MACE-MPA-0 (machine-learned potential) predicts that cubic BaEu3O4 (space group Pm-3m) has a bulk modulus of 77 GPa.

r2SCAN meta-GGA gives orthorhombic Ta3Ge4Si2(001) (space group C222) (6.7 Å thick layer) a WF of 4.26 eV.